[MACE-MPA-0 (machine-learned potential)] NiRuIrMgC [Pmmm] (remark: without LO-TO splitting): highest Γ-point phonon frequency = 439 1/cm
[PET-OMat-S (machine-learned potential)] Ru3MnSc2 [P-3m1]: mean atomic volume = 15 A^3/atom